DFT results

Formula & Symmetry & Case & Theory & Remark & Result \\
\hline
GeO4Pd & P2/m, #10 & - & r²SCAN & - & magnetization M 0.00 μ_B/atom \\
TiNb5GeSb & Pmm2 & - & r²SCAN & - & magnetization M 0.00 μ_B/atom \\
B6Dy2Fe & Pmma, #51 & - & r²SCAN & 4f levels left out & theoretical energy gap 0.00 eV \\
C2Ga5GeTa10 & P1, #1 & - & r2SCAN, intrinsic part, bands filled at 300 K & - & unconventional spin Hall conductivity (r²SCAN, spin polarisation along the spin flow) 257 ħ/e S/cm; r2SCAN SHC -765 ħ/e S/cm \\
Pt2Te & Cmcm & - & r2SCAN+D4, from the Fermi surface & - & mean intraband plasma frequency 3.57 eV \\
O8SiTe2 & P2, #3 & - & HSE06 & - & V/N 12.5 A^3/atom \\
BMoO3 & R-3c, #167 & temperature: 300, mass of: Mo, mass: 45.0 & Boltzmann equation in r2SCAN, with Mo's mass set to 45 & - & mean phonon Γ/ω at room temperature (r2SCAN BTE, atomic mass of one species altered) 0.50 %; wave-like tunneling fraction of the lattice thermal conductivity at room temperature from the Boltzmann transport equation in r2SCAN with the mass of one element altered 1.00 %; r2SCAN BTE 4ph share of heat-carrying phonon scattering at room temperature with mass substitution on one element 5.0 %; κ-weighted median phonon MFP at room temperature with mass substitution on one element (Boltzmann transport, r2SCAN meta-GGA) 67.9 nm \\
C4CaW4 & I4/m, #87 & - & GGA-PBEsol & - & modulus of rigidity 74 GPa; Young's modulus E 199 GPa \\
AuPtSbSc2Sn & Pmm2, #25 & - & HSE06 & - & V/N 21.9 A^3/atom \\
Ag2GaRb3Se4 & P21/c, #14 & temperature: 300 & Boltzmann equation in PET-MAD, on a structure that the potential relaxed and DFT didn't & - & average lattice thermal conductivity at room temperature from the Boltzmann transport equation with a machine-learned potential 0.27 W/(m·K); κ_ph at room temperature along the most thermally conductive direction, from the BTE using a machine learning potential (MLP) 0.29 W/(m·K); smallest eigenvalue of κ_lat (ML potential, phonon BTE, T = 300 K) 0.25 W/(m·K); κ_L,max/κ_L,min at room temperature (MLIP, BTE) 1.14; average isotopically pure lattice thermal conductivity at room temperature (BTE, machine-learning potential) 0.27 W/(m·K); mean ratio of phonon linewidth to phonon frequency at room temperature from the Boltzmann equation with MLIP force constants 6.56 % \\
NaTaTe2 & P63/mmc & (10-13) surface & r²SCAN & may be polar & surface energy 0.44 J/m2 \\
Y2Ge2O7 & C2/m & - & r²SCAN & - & ΔE_f -2.83 eV per atom \\
ordered In0.25Ga0.75N & P63mc, #186 & - & HSE06 & - & V/N 12.3 A^3/atom \\
Ba2SrWO6 & P21/c & - & HSE06 & - & theoretical energy gap 4.45 eV \\
HgMg2(11-21) surface & P6222, #180 & - & r²SCAN & - & workfunction 3.83 eV \\
Y15Bi4Mg5AsSe15 & R-3m & - & r2SCAN+rVV10 & - & modulus of rigidity 36 GPa; Young's modulus E 93 GPa \\